DFT results

Crystal, Space group, Case, Theory, Result
LuTaSe4, P2/c, "-3% uniaxial strain along [010], other dimensions held", DD-RSH-CAM, calculated smallest direct gap 1.252 eV
actinium oxide, P-3m1, at 16 GPa, r2SCAN+rVV10, calculated smallest direct gap 4.175 eV
Sc2N, P63mc, -, MACE-MPA-0 (machine-learned potential), average volume per atom 16.3 Å³/atom
antiperovskite Mg3NAs, -, at 2.5 GPa, HSE, calculated band gap E_g 2.31 eV